{"formula": "Ac2BiO3Br3", "sg": "C2/m", "xc": "DFT-HSE06", "calculated band-gap energy [eV]": 4.97}